r2SCAN gives a defect pair of an In dopant on a Ga site and a N vacancy in gallium mononitride (net spin 0 μB at charge +3 and 1 μB at charge +2) (remark: one charge would lose its carrier to a band; such values missed their lab check) an effective phonon energy ħΩ in charge state +3, along the +3/+2 configuration coordinate of 15 meV, a lattice relaxation energy in charge state +2, starting from the relaxed structure of charge state +3 of 0.80 eV, a Huang–Rhys factor in charge state +2, starting from the geometry of charge state +3 of 40, an effective phonon energy ħΩ in charge state +2, along the +3/+2 configuration coordinate of 17 meV and a full width at half maximum of the emission band at 0 K for electron capture at charge +3 of 0.37 eV.